Calculated properties

Nb3Ga3N8 (Pm, no. 6)
functional: PBE0
calculated bandgap: 3.39 eV

copper (Cu), neutral H_{i}, 27-atom cell, chemical potentials of the pure elements
functional: DFT-PBEsol
ΔEf: 0.32 eV

silicon (Si), (1 1 0) face, film thickness: 9.6 Å, termination: H
functional: SevenNet-0 (machine-learned potential)
E_surf with the bulk solid and H2 molecules as reference states: -0.038 J m⁻²

aluminum antimonide (AlSb)
functional: HSE06@PBE
calculated bandgap: 1.78 eV
lab value: band gap 1.58 eV (zincblende, 300 K)

Ti2CS (P6_3/mmc, no. 194), (11-20) face, film thickness 7.9 Å
functional: DFT-PBEsol
surface energy σ: 2.55 J m⁻²

Ti5Ge3 (P6_3/mcm, no. 193), neutral V_{Ge}, 32 atoms/cell
functional: DFT-PBEsol
mean outward displacement of first-shell atoms from the defect site: -0.019 Å
maximum host-atom displacement: 0.167 Å

HfScCN (R3m, no. 160)
functional: DFT-PBE
remark: doubtful: the average over energy may be far from the value at the Fermi level itself, and can even change the other way
average DOS within approximately ±0.4 eV of the Fermi level: 0.114 states/eV per atom

monoclinic Cu2GeS3 (Cc), (010) surface, 16.7 Å film
functional: PW91
E_vac − E_VBM: 5.11 eV

gadolinia (Gd2O3) (Ia-3, no. 206), neutral Li_{i}, 40 atoms/cell
functional: DFT-PBE
maximum host-atom displacement: 0.223 Å

PdSe2 (Pa-3), Ag substituting for Pd, 1 in 8
functional: DFT-PBE
substitutional energy: 0.59 eV

Ga4In4P2Sb5As (Fmm2, no. 42)
functional: PET-OMat-S (machine-learned potential)
average volume per atom: 29.8 Å³/atom

tolbachite (CuCl2) (C2/m), sheet, 4 layers
functional: PBE+D3(BJ)
E_vac − E_VBM: 6.59 eV

wurtzite aluminum phosphide (P6_3mc, no. 186), (10-10) face, film thickness 13.4 Å
functional: HSE06@PBE
EA: 3.67 eV

GaAlNAs (P3m1), (11-20) surface, 5.3 Å film
functional: DFT (LDA)
E_vac − E_VBM: 5.12 eV

alpha-Ti (P63/mmc), (0001) surface, 18.3 Å film
functional: DFT-PBE
average DOS within approximately ±0.2 eV of the Fermi level: 1.370 states/eV per atom

Mo2W2S7Se (Pm, no. 6), 2D slab, layer count 1
functional: PBE+D3(BJ)
formation enthalpy: -0.84 eV atom⁻¹